First-principles data

Ca2MoSeO8 [P2/c, monoclinic], 2/2 superlattice by PET-OMat-S+D3(BJ) (machine-learned potential) → bulk modulus K 82 GPa
PdCuTe2Se2 [P2, monoclinic], 2/2 superlattice by SevenNet-0 (machine-learned potential) → average volume per atom 22.9 Å^3/atom
BaNiSn [C2/m, monoclinic] by PBEsol → formation energy per atom -0.49 eV per atom
Ba2Cd [I4/mmm, tetragonal] by PET-OMAD-S (machine-learned potential) → formation energy per atom -0.20 eV per atom
SnZnS2, atomically thin sheet by TASK (remark: doubtful) → ionization energy 3.64 eV
Co2AgSn [P4/mmm] by MS0 → net spin moment 0.73 μ_B/atom
Mg4S2SeTe [P-4m2] by r²SCAN → reciprocal of the direction-averaged inverse hole effective mass 0.690 m_0
Ni2BC [C2/m, monoclinic], 2/2 superlattice by PET-OMat-S (machine-learned potential) → bulk modulus K 216 GPa
Zr6FeSe2 [P-62m, hexagonal] by MACE-MPA-0 (machine-learned potential) → Voigt–Reuss–Hill shear modulus 54.32 GPa, E_Hill 145.2 GPa, elastic stiffness coefficient c11 206.8 GPa, elastic stiffness coefficient c12 114.9 GPa, elastic stiffness coefficient c13 118.7 GPa, elastic stiffness coefficient c33 213.9 GPa
SrLiP [P-6m2, hexagonal] by HSE12 → average volume per atom 22.3 Å^3/atom
Sr2MnZnO2S2 [P3m1, trigonal] by LDA+U → net spin moment 0.62 μ_B/atom
Nb6CoRh [P-4m2, tetragonal], 2/2 superlattice by r²SCAN+rVV10 → average volume per atom 16.5 Å^3/atom
Ba2Sr2Hg3Ga [Pmm2, orthorhombic], 1/1 superlattice by rMS-RPBEl (remark: doubtful: it includes the strain energy of another functional's geometry) → formation energy per atom -0.48 eV per atom
V3Cr3Sn2 [R-3], 2 + 2 superlattice by PBEsol → electronic DOS in a window of about ±0.4 eV centered on the Fermi energy 0.743 states/eV per atom
Cu3FeSe4 [P-43m, cubic] by PBEsol → net spin moment 0.38 μ_B/atom
dinickel nitride (Ni2N) [Pnnm, orthorhombic] by r²SCAN (remark: doubtful: it includes the strain energy of another functional's geometry) → formation energy per atom 0.17 eV per atom
LaWFe [Imma] by v2-sregTM → electronic DOS in a window of about ±0.4 eV centered on the Fermi energy 1.081 states/eV per atom
CrFeNi8 [P4/n, tetragonal], 2/2 superlattice by MS0 (remark: doubtful: it includes the strain energy of another functional's geometry) → formation energy per atom 0.01 eV per atom
Sc2Se3, sheet by WC (remark: doubtful: it includes the strain energy of another functional's geometry) → formation energy per atom -1.68 eV per atom
AlB2 [P6/mmm] by HSE06 → electronic DOS in a window of about ±0.4 eV centered on the Fermi energy 0.106 states/eV per atom
Ta2MoFe [P4/mmm] by PBEsol (remark: doubtful) → MAE per atom (> 0 for easy axis) 0.129 meV/atom
Hf3Si [Pm-3n] by HSE06 → calculated energy band gap 0.00 eV
SnPbTe2 [P-6m2], 2 + 2 superlattice by HSE06 → electronic DOS in a window of about ±0.4 eV centered on the Fermi energy 0.088 states/eV per atom
Ta2Zn3Pt3 [Pmm2], 1 + 1 superlattice by HISS → electronic DOS in a window of about ±0.4 eV centered on the Fermi energy 0.399 states/eV per atom